Simulation summary

HISS gives strontium ruthenium silicide (SrRu2Si2) [I4/mmm] a calculated VBM–CBM gap of 0.00 eV.
HISS gives Br3 Cl1 Ge1 Na2 [Amm2] a calculated VBM–CBM gap of 3.90 eV.
In the lab, TiO2 (TiO2(B)) shows a band gap of 3.0 eV (n-type). HSE06 gives ramsdellite TiO2 [Pnma] (at 5 GPa) a calculated VBM–CBM gap of 4.23 eV.
DD-r2SCANH+SOC gives beryllium cadmium telluride (Be2Cd3Te5) [I-4m2] a calculated VBM–CBM gap of 2.25 eV.